Compound & Case & Functional & Remark & Result \\
\hline
amorphous Ga-Zn oxide (Ga:Zn = 1:1) & O atom (of those within 4 Å) whose 1s level changes most at an O vacancy (charge +2) & r2SCAN with half a core hole & such values missed their lab check; a learned potential made the glass; most sites include a lasting rearrangement of the glass & 1σ(E_centroid) for O K-edge XAS over 36 sites 0.20 eV; spectral centroid Ec of the O K-edge absorption over 528–548 eV at 1 eV broadening, calibrated using the measured ZnO peak and averaged over the 12 sites with 2 Ga + 1 Zn coordination 539.07 eV; spectral centroid Ec of the O K-edge absorption over 528–548 eV at 1 eV broadening, calibrated using the measured ZnO peak and averaged over the 3 sites with 2 Ga + 2 Zn coordination 538.86 eV; normalized first moment of the O K-edge absorption spectrum over 528–548 eV (1 eV broadening, calibrated to the measured ZnO peak, 5-site average for O bound to 3 Ga) 538.96 eV; spectral centroid Ec of the O K-edge absorption over 528–548 eV at 1 eV broadening, calibrated using the measured ZnO peak and averaged over the 5 sites with 3 Ga + 1 Zn coordination 539.16 eV; spectral centroid Ec of the O K-edge absorption over 528–548 eV at 1 eV broadening, calibrated using the measured ZnO peak and averaged over the 7 sites with 1 Ga + 2 Zn coordination 539.02 eV \\
InGaZnO4 (amorphous, low density, 4.75 g/cm³) & O atom (of those within 4 Å) whose 1s level changes most at an O vacancy (charge +2) & r2SCAN with half a core hole & such values missed their lab check; a learned potential made the glass; some sites aren't minima in HSE06; some sites include a lasting rearrangement of the glass & 1σ(E_centroid) for O K-edge XAS over 36 sites 0.33 eV; spectral centroid Ec of the O K-edge absorption over 528–548 eV at 1 eV broadening, calibrated using the measured ZnO peak and averaged over the 3 sites with 2 Ga + 1 Zn coordination 538.89 eV; spectral centroid Ec of the O K-edge absorption over 528–548 eV at 1 eV broadening, calibrated using the measured ZnO peak and averaged over the 5 sites with 2 In + 1 Ga coordination 538.60 eV; spectral centroid Ec of the O K-edge absorption over 528–548 eV at 1 eV broadening, calibrated using the measured ZnO peak and averaged over the 3 sites with 3 In + 1 Zn coordination 538.20 eV; spectral centroid Ec of the O K-edge absorption over 528–548 eV at 1 eV broadening, calibrated using the measured ZnO peak and averaged over the 6 sites with 1 In + 2 Ga coordination 538.88 eV; centroid of the O K-edge X-ray absorption spectrum between 528 and 548 eV, broadened by 1 eV, aligned to the experimental peak of ZnO and averaged over the 5 sites where O is coordinated by 1 In, 1 Ga and 1 Zn 538.86 eV \\